First-principles data

## corundum (aluminium oxide), defect pair of substitutional lanthanum on the aluminum site and substitutional magnesium on the aluminum site, charge 0, spin 1/2, about C1 symmetry
HSE06 results
total spin-up minus spin-down population of the Al atoms: -0.01 electrons
total spin-up minus spin-down population of the La atoms: 0.03 electrons
total spin-up minus spin-down population of the Mg atoms: 0.00 electrons
total spin-up minus spin-down population of the O atoms: 0.98 electrons

## wurtzite AlN [P63mc], Mg on Al's site next to Mg on Al's site, charge 0, spin 1, about Cs symmetry
PBEsol on HSE06 geometries results
total spin-up minus spin-down population of the Al atoms: 0.03 electrons
total spin-up minus spin-down population of the Mg atoms: 0.05 electrons
total spin-up minus spin-down population of the N atoms: 1.92 electrons